Computed values

When a Ga atom (neighbours O at 1.83, 1.83, 1.85 and 1.95 Å; nearest metal Ga at 2.95 Å; 2.27 Å from the defect) at interstitial H (charge +1; as a hydroxyl; nearest metals Ga at 2.3 Å, Zn at 2.4 Å, Zn at 2.5 Å, Zn at 2.7 Å and Ga at 2.9 Å) in amorphous InGaZnO_x (In/Ga/Zn molar ratio 1/3/2) is calculated with DFT-r2SCAN (remark: not checked against measurements; a learned potential made the glass; includes a lasting rearrangement of the glass; without the cell's charged background, about 0.2 eV higher per unit of positive charge; with the core hole its sign may differ), the initial-state chemical shift of the Ga 1s binding energy from its mean in the defect-free film is 0.58 eV and the initial-state Ga 1s core-level binding energy shift relative to the same atom in the defect-free structure is 0.36 eV. We ran DFT-r2SCAN on a Ga atom (bonded to 5 O; 3.87 Å from the defect) at an O vacancy with one H 3.5 Å away (charge -1; as H on metal; the missing O was bonded to 2 Ga and 1 Zn; the metals nearest to the vacant site are Ga at 1.3 Å, Ga at 1.8 Å, Zn at 2.1 Å, Ga at 3.2 Å and Ga at 3.5 Å) in amorphous Ga-Zn oxide (Ga:Zn = 2:1) (remark: not checked against measurements; a learned potential made the glass; metals trap two of the electrons; without the cell's charged background, about 0.2 eV higher per unit of positive charge; with the core hole its sign may differ) and found that its initial-state chemical shift of the Ga 1s binding energy from its mean in the defect-free film is -0.07 eV and its initial-state Ga 1s core-level binding energy shift relative to the same atom in the defect-free structure is -0.04 eV. We ran DFT-r2SCAN on a Ga atom (bonded to 4 O; 3.79 Å from the defect) at an O vacancy holding one H (charge -1; as H on metal; the missing O was bonded to 2 Ga and 1 Zn; nearest metals Zn at 1.7 Å, Ga at 1.9 Å, Zn at 2.5 Å, Zn at 3.0 Å and Ga at 3.1 Å) in a-GaZnO (Ga:Zn = 1:1) (remark: not checked against measurements; a learned potential made the glass; metals trap two of the electrons; includes a lasting rearrangement of the glass; without the cell's charged background, about 0.2 eV higher per unit of positive charge; with the core hole its sign may differ) and found that its initial-state chemical shift of the Ga 1s binding energy from its mean in the defect-free film is -0.06 eV and its initial-state Ga 1s core-level binding energy shift relative to the same atom in the defect-free structure is 0.20 eV. When a Ga atom (bonded to 5 O; 3.50 Å from the defect) at interstitial H (charge +1; as a hydroxyl; nearest metals Ga at 2.4 Å, Zn at 2.5 Å, Ga at 3.1 Å, Ga at 3.2 Å and Ga at 3.3 Å) in amorphous InGaZnO_x (In/Ga/Zn molar ratio 1/4/1) is calculated with DFT-r2SCAN (remark: not checked against measurements; a learned potential made the glass; includes a lasting rearrangement of the glass; without the cell's charged background, about 0.2 eV higher per unit of positive charge; with the core hole its sign may differ), the initial-state chemical shift of the Ga 1s binding energy from its mean in the defect-free film is -0.05 eV and the initial-state Ga 1s core-level binding energy shift relative to the same atom in the defect-free structure is 0.02 eV.